Calculated properties

* AuKPo [Pmma], gap: HSE06, wavelength: 589, thickness: 500: an independent-particle absorption spectrum (PBEsol, shifted to HSE06's gap) calculated blueshift of the optical absorption onset from the electronic band gap 0.92 eV, polarization anisotropy of the absorption onset 0.13 eV, α at λ = 589 nm 0.05 per μm, theoretical maximum solar cell efficiency for a film 500 nm thick 7.4 %, optical constant n at 589 nm 3.30, Δn(589 nm) 1.696
* SrTe4Y2 [P2/m]: perturbation theory for the dielectric response (r2SCAN) high-frequency dielectric constant ε∞ used in the polaron model 6.76
* CaN4Pa2 [Cmcm]: r2SCAN, of the electrons alone, at long wavelengths refractive index n 2.797, Δn 0.087
* HfGe2Te5 [Cmcm]: r2SCAN+rVV10 enthalpy of formation -0.4 eV atom⁻¹
* fluorite-type Br2Sr: HSE06 calculated Eg (direct) 5.64 eV
* Cu4KSe3 [P4/mmm]: r²SCAN calculated density 5.67 g/cm3, energy relative to competing phases 13 meV per atom, cohesive energy of the solid 3.45 eV atom⁻¹, electronic DOS g(EF) 0.37 per eV per atom
* BiCsPd5S2 [P4/mmm]: r2SCAN+rVV10 intraband plasma frequency maximised over crystal directions 4.49 eV, range of the plasma energy ħω_p over all directions (highest minus lowest) 3.85 eV
* BaPd3Zn2 [Cmmm]: r²SCAN calculated energy band gap 0.0 eV
* Ba2O3Pb [Cm]: DD-r2SCANH with spin-orbit coupling calculated energy band gap 4.0 eV
* GaLaO4Sr [I4mm]: HSE06 calculated energy band gap 4.8 eV
* AlO6Sb2Sc [R3]: HSE06+D3 mean atomic volume 14 Å³ per atom
* H2Na2O [Pmmn]: r2SCAN+rVV10 enthalpy of formation -1.0 eV atom⁻¹